First-principles data

At the RPBE on rescaled r²SCAN geometries level, a freestanding 0.51 nm (111) film of cobalt monosilicide (CoSi) (P2₁3, cubic) (8 atomic layers, unlike faces with the top one Co-terminated and cut 0.71 Å above the next Si layer) (remark: a lower magnetic state may have been missed; functionals differ widely on its moments) shows a largest atomic magnetic moment of 0.84 μB, a lowest atomic magnetic moment (negative if opposed to the largest) of -0.23 μB and a net sum of the atomic magnetic moments (per 16-atom cell) of 4.79 μB.
According to DFT (PBEsol), cleavage along a (0001) plane doped with Mg at Co sites in cobalt (Co) (P6₃/mmc, hexagonal) (4.78 Mg per nm² or 1 per 4 primitive cells of the plane, neutral cell, cut between atomic planes 1.98 Å apart) has a largest atomic magnetic moment (at a rigid opening of 2.2 Å) of 1.78 μB and a largest atomic magnetic moment (rigidly separated, far apart) of 1.78 μB.
According to PBEsol on rescaled r²SCAN geometries, a freestanding NW (wire axis ∥ [100], D = 0.64 nm) of rhodium metal (Rh) (Fm-3m, cubic) (9 atoms per repeat) (remark: functionals differ widely on its moments) has a largest atomic magnetic moment of 0.00 μB.
According to r2SCAN meta-GGA, cleavage fracture on (110) planes in ruthenium aluminide (RuAl) (Pm-3m, cubic) (cut between atomic planes 2.11 Å apart, with Ru and Al outermost on both sides) (remark: r2SCAN probably overstates the clean faces' magnetism) has a largest atomic magnetic moment (at a rigid opening of 0.8 Å) of 0.32 μB, a largest atomic magnetic moment (at a rigid opening of 1.05 Å) of 0.36 μB, a largest atomic magnetic moment (at a rigid opening of 1.4 Å) of 0.38 μB, a largest atomic magnetic moment (at a rigid opening of 1.9 Å) of 0.39 μB, a largest atomic magnetic moment (at a rigid opening of 2.6 Å) of 0.39 μB and a largest atomic magnetic moment (at a rigid opening of 3.6 Å) of 0.40 μB.
According to r2SCAN meta-GGA, a free-standing 0.39 nm thick (100) film of Ir (Fm-3m) (2 atomic layers) (remark: the relaxation wasn't fully converged; magnetic here, unlike the bulk, perhaps spuriously; functionals differ widely on its moments) has a largest atomic magnetic moment of 0.45 μB and a net sum of the atomic magnetic moments (per 2-atom cell) of 0.90 μB.
At the r2SCAN meta-GGA level, a freestanding NW (wire axis ∥ [10-10], D = 0.87 nm) of osmium (Os) (P6₃/mmc, hexagonal) (20 atoms per repeat) (remark: magnetic here, unlike the bulk, perhaps spuriously; functionals differ widely on its moments) shows a largest atomic magnetic moment of 0.55 μB, a lowest atomic magnetic moment (negative if opposed to the largest) of -0.55 μB and a net sum of the atomic magnetic moments (per 20-atom cell) of 0.00 μB.
At the RPBE on rescaled PBEsol geometries level, a free-standing 0.66 nm diameter [110] nanowire of CoAl (Pm-3m) (12 atoms per repeat, as Al6Co6) shows a largest atomic magnetic moment of 1.40 μB, a lowest atomic magnetic moment (negative if opposed to the largest) of -0.04 μB and a net sum of the atomic magnetic moments (per 12-atom cell) of 5.57 μB.
At the r2SCAN meta-GGA level, a freestanding 1.76 nm (11-20) film of ruthenium (Ru) (P6₃/mmc, hexagonal) (13 atomic layers) (remark: magnetic here, unlike the bulk, perhaps spuriously; functionals differ widely on its moments) shows a largest atomic magnetic moment of 0.98 μB, a lowest atomic magnetic moment (negative if opposed to the largest) of -0.03 μB and a net sum of the atomic magnetic moments (per 26-atom cell) of 3.70 μB.
At the r2SCAN meta-GGA level, a freestanding NW (wire axis ∥ [2-1-10], D = 0.61 nm) of tantalum nitride (TaN) (P-6m2, hexagonal) (8 atoms per repeat, as Ta4N4) (remark: magnetic here, unlike the bulk, perhaps spuriously) shows a largest atomic magnetic moment of 0.35 μB, a lowest atomic magnetic moment (negative if opposed to the largest) of -0.35 μB and a net sum of the atomic magnetic moments (per 8-atom cell) of 0.00 μB.
At the RPBE on rescaled r²SCAN geometries level, a freestanding 0.7 nm (110) film of titanium aluminide (TiAl) (P4/mmm, tetragonal) (indices of the four-atom cell, 5 atomic layers, both faces Al-terminated) (remark: functionals differ widely on its moments) shows a largest atomic magnetic moment of 0.08 μB, a lowest atomic magnetic moment (negative if opposed to the largest) of 0.00 μB and a net sum of the atomic magnetic moments (per 5-atom cell) of 0.16 μB.
According to r2SCAN meta-GGA, a freestanding 1.17 nm (100) film of niobium phosphide (NbP) (I4₁md, tetragonal) (7 atomic layers) (remark: magnetic here, unlike the bulk, perhaps spuriously; functionals differ widely on its moments) has a largest atomic magnetic moment of 0.52 μB, a lowest atomic magnetic moment (negative if opposed to the largest) of -0.10 μB and a net sum of the atomic magnetic moments (per 28-atom cell) of 0.87 μB.
At the PBEsol on rescaled r²SCAN geometries level, a freestanding NW (wire axis ∥ [100], D = 0.91 nm) of nickel monoaluminide (NiAl) (Pm-3m, cubic) (16 atoms per repeat, as Al8Ni8) (remark: functionals differ widely on its moments) shows a largest atomic magnetic moment of 0.00 μB.